First-principles data

| Compound | Symmetry | Case | Functional | Remark | Result |
|---|---|---|---|---|---|
| Ir₂Ta | I4₁/amd, #141 | (001)-oriented surface, 12.0 Å film | PBEsol | - | work function 5.1 eV |
| Fe₈TiSc₃ | R3m, #160 | neutral vacant iron site (Va_Fe) (site 4 of 4), 36-atom cell, from the pure elements | PBEsol | doubtful | defect formation energy 2.6 eV |
| ordered Cu₂NiSi₀.₅Ge₀.₅O₅ | Cm, #8 | - | PBEsol+DMFT | - | largest screened d-shell local moment in the paramagnetic phase 1.886 μB; largest equal-time local magnetic moment of any d shell 1.916 μB |
| Sc₃Se | - | film with its surfaces parallel to the (001) planes, about 8 Å thick, with In for the outermost Sc | PBEsol | - | near-Fermi-level density of states (DOS, window half-width ≈ 0.2 eV) 0.785 states/eV per atom |
| Zn₄BeS₅ | I-4m2, #119 | - | HSE06 | - | calculated E_g (direct) 3.852 eV; direction-averaged hole mass m_h (harmonic mean) 0.436 mₑ |
| SnCu₂Br₆ | R-3, #148 | two-dimensional (2D) nanosheet, 4 layers | HSE06+D3 | - | cleavage energy 0.2 J m⁻² |
| Ta₂MgO₆ | P4₂/mnm, #136 | platinum dopant on a magnesium site (Pt_Mg), 1 in 4 | HSE06 | - | energy of substitution 6.9 eV |
| AuPd₂Se₃ | P-3m1, #164 | antimony dopant on a gold site (Sb_Au), 1 in 6 | r2SCAN | - | energy of substitution -0.9 eV |
| Rh₃Ti₄ | R-3, #148 | neutral vacant rhodium site (Va_Rh), 28-atom cell | optB88-vdW | - | near-Fermi-level density of states (DOS, window half-width ≈ 0.4 eV) 1.046 states/eV per atom |
| Al₂ZnPtCa | I4mm, #107 | - | r2SCAN-L | - | near-Fermi-level density of states (DOS, window half-width ≈ 0.4 eV) 0.475 states/eV per atom |
| In₃Au₄Sb | I4/mmm, #139 | - | r2SCAN | doubtful | near-Fermi-level density of states (DOS, window half-width ≈ 0.4 eV) 0.329 states/eV per atom |
| NiTi₂B₂ | P4/mbm, #127 | cobalt dopant on a nickel site (Co_Ni), 1 in 8 | BEEF-vdW | - | near-Fermi-level density of states (DOS, window half-width ≈ 0.4 eV) 0.619 states/eV per atom |
| L12 Pt₃Cr | Pm-3m, #221 | (311)-oriented surface, 5.8 Å film | PBEsol | - | magnetization M 0.7 μ_B/atom |
| AlPt₅ | P4/mmm, #123 | (110)-oriented surface, 5.9 Å film | mBEEF | - | near-Fermi-level density of states (DOS, window half-width ≈ 0.2 eV) 1.048 states/eV per atom |
| TiO₂-II | - | iron dopant on a titanium site (Fe_Ti), 1 in 8 | PBEsol+DMFT | - | largest screened d-shell local moment in the paramagnetic phase 3.795 μB; largest equal-time local magnetic moment of any d shell 3.918 μB |
| Mg₂SrH₆ | P4/mmm, #123 | - | r2SCAN | - | cell parameter a 3.782 angstrom; c-axis length 7.983 angstrom |
| Ba₆Se₃S₂ | C2, #5 | - | r2SCAN | - | formation enthalpy -2.1 eV atom⁻¹ |
| VTaP₂O₁₀ | P4mm, #99 | - | optB88-vdW | - | cell volume per atom 12 Å3/atom |
| Pd₅Zr₃ | P4/mmm, #123 | neutral zirconium antisite on the palladium site (Zr_Pd) (site 2 of 3), 32-atom cell, Zr-rich | MS1 | doubtful: it includes the strain energy of another functional's geometry | defect formation energy 0.9 eV |
| Co₄Mg₃Si₄ | I-43m, #217 | zinc dopant on a magnesium site (Zn_Mg), 1 in 12 | PBEsol | - | near-Fermi-level density of states (DOS, window half-width ≈ 0.4 eV) 0.416 states/eV per atom |
| ZnLiFrPo₂ | I-4m2, #119 | bismuth dopant on a polonium site (Bi_Po), 1 in 10 | HSE06 | - | calculated largest eigenvalue gap in the neighborhood of the Fermi level 0.774 eV; calculated highest occupied to lowest unoccupied eigenvalue gap 0.774 eV; M_tot per cell 1 μB; largest on-site spin moment 0.323 μB |
| Pt3Cu4 | R3 | - | MACE-MPA-0 (machine-learned potential) | - | shear modulus (VRH average) 51.72 GPa; E_Hill 141.0 GPa; C11 263.4 GPa; C12 137.5 GPa; C13 118.5 GPa; C33 273.2 GPa |
| SnIn₂O₅ | Cmcm, #63 | (001)-oriented surface, 15.7 Å film | LDA | - | electron affinity χ 5.5 eV |
| MgZr3Pt2PdIn2 | Cm | neutral In-on-Zr antisite (13-fold site), 27-atom cell, from the pure elements | PBEsol | - | defect formation energy 1.3 eV |
| Bi₂Ni₂HfMg | Fdd2, #43 | - | r2SCAN | - | cell parameter a 8.766 angstrom; b 8.766 angstrom; c-axis length 12.41 angstrom |
| FeTiSi | P-62m, #189 | - | PBEsol | - | near-Fermi-level density of states (DOS, window half-width ≈ 0.4 eV) 0.661 states/eV per atom; spin polarization near E_F 33.10 %; largest on-site spin moment 0.871 μB |
| Ti3Ta2NbRu6 | P-3m1 | neutral Nb-on-Ru antisite (next to 1 Nb, 3 Ta and 4 Ti), 36-atom cell, from the pure elements | r2SCAN+D3(BJ)-ATM+SOC | - | defect formation energy 0.0 eV |
| CeCuOTe | P4/nmm | (100) surface, 4.0 Å film | r2SCAN | - | IP 3.6 eV |
| Sc₃Lu₃Se₄S₄ | P-1, #2 | - | MACE-MPA-0 (machine-learned potential) | - | bulk modulus K 51 GPa |
| PtMo₂Ti₃ | Cmmm, #65 | - | EAM (force field) | - | cell volume per atom 16 Å3/atom |
| TiVMo2Pd2 | Imma | - | PBEsol | - | bulk modulus K 214 GPa |
| Mo₃Hf₂Si₄ | P2₁/c, #14 | (010)-oriented surface, 13.4 Å film | PET-OMAD-S (machine-learned potential) | - | surface energy σ 2.5 J m⁻² |